crystal & case & functional & remark & result \\
\hline
Ru(0001)-(1×1)-H with H in fcc sites & reaction Ru(tmm)(CO)3 → Ru(CO)3* + tmm* (Ru(tmm)(CO)3 = tricarbonyl(trimethylenemethane)ruthenium), 1.01 nm² cell, gas at 10 Pa & transition-state theory on r²SCAN+rVV10 & this method missed its lab check on sticking probabilities; another reaction may be faster; the saddle may be that of another motion; with estimated vibrations & log10 of the prefactor of the reaction from the adsorbed state in s⁻¹ (250 °C) 11.8; log10 of the rate constant of the reaction from the adsorbed state in s⁻¹ (250 °C) -3.3 \\
bare TiN(100) & reaction MoCl5 → MoCl4* + Cl* at a full inhibitor layer of p-toluidine (bound by toluidine → C7H8N* + ½ H2; 5.6 per nm²), 1.78 nm² cell, gas at 10 Pa & transition-state theory on r²SCAN+rVV10 & not checked against measurements; from a constrained structure, not a true saddle; the adsorbed precursor is ionized, so this holds only at about one per cell; the top may be a constrained point on the way into the layer; with estimated vibrations & Arrhenius activation energy of the reaction from the adsorbed state (400 °C) 7.09 eV; log10 of the prefactor of the reaction from the adsorbed state in s⁻¹ (400 °C) 10.8; log10 of the rate constant of the reaction from the adsorbed state in s⁻¹ (400 °C) -42.3 \\
bare W(110) & MoCl5 adsorbed on a full inhibitor layer of phenylphosphonic acid (bound by PhPO3H2 → PC6H6O3* + ½ H2; 2.0 per nm²), less one molecule per cell,, 1.48 nm² cell, gas at 10 Pa & transition-state theory on r²SCAN+rVV10 & not checked against measurements; with estimated vibrations & log10 of the equilibrium fractional coverage by the intact molecule, ignoring reactions (400 °C) 0.0 \\
methylated amorphous SiO2 (a model of SiOCH), with 2.8 Si-CH3 and 1.4 OH per nm² & reaction O-H* + Ni(dmap)2 → O-Ni(dmap)* + Hdmap (Ni(dmap)2 = bis(1-dimethylamino-2-propoxo)nickel) at a full inhibitor layer of (dimethylamino)trimethylsilane (bound by SiMe3(NMe2) + H* → SiC3H9* + C2H7N; 0.7 per nm²), 1.45 nm² cell & r²SCAN+rVV10 & an unconfirmed saddle; one patch of a glass that a learned potential made; the slab may have a lower form & reacting H-O distance at the transition state (shorter of two) 1.12 Å; reacting H-O distance at the transition state (longer of two) 1.31 Å; reacting Ni-O distance at the transition state (shorter of two) 1.99 Å; reacting Ni-O distance at the transition state (longer of two) 2.42 Å; reacting Ni-N distance at the transition state 2.12 Å \\
amorphous HfO2 with 6.7 OH per nm² & reaction Hf(NMe2)4 → HfC8H24N4(H)* (in which the surface's O-H bond parts, with what it took from the surface in brackets; Hf(NMe2)4 = tetrakis(dimethylamido)hafnium) at a full inhibitor layer of 1,2-ethanedithiol (bound by ethanedithiol + OH* → C2H5S2* + H2O; 3.3 per nm²), 1.19 nm² cell, gas at 10 Pa & transition-state theory on ωB97M-V//r²SCAN+rVV10 & not checked against measurements; one patch of a glass that a learned potential made; with estimated vibrations & log10 of the rate constant of the reaction from the adsorbed state in s⁻¹ (250 °C) 4.8 \\
bare Cu(111) & reaction Rh(acac)3 → Rh(acac)2* + acac* (Rh(acac)3 = tris(acetylacetonato)rhodium), 1.48 nm² cell, gas at 10 Pa & transition-state theory on r²SCAN+rVV10 & this method missed its lab check on sticking probabilities; a lower, reacted state exists; with estimated vibrations & log10 of the prefactor of the reaction from the adsorbed state in s⁻¹ (250 °C) 12.5; log10 of the rate constant of the reaction from the adsorbed state in s⁻¹ (250 °C) 6.7 \\
a-Al$_{2}$O$_{3}$ with a surface OH coverage of 7.2 per nm² & reaction Mo(CO)6 → Mo(CO)5* + CO at a full inhibitor layer of octylphosphonic acid (bound by OctPO3H2 → OctPO3H2*; 4.5 per nm²), less one molecule per cell,, 1.11 nm² cell, gas at 10 Pa & transition-state theory on r²SCAN+rVV10 & not checked against measurements; a higher saddle may lie on the way; an unconfirmed saddle; one patch of a glass that a learned potential made; the reference layer relaxed to a lower form; the slab has a lower form; with estimated vibrations & log10 of the prefactor of the reaction from the adsorbed state in s⁻¹ (250 °C) 12.3; log10 of the rate constant of the reaction from the adsorbed state in s⁻¹ (250 °C) -10.9 \\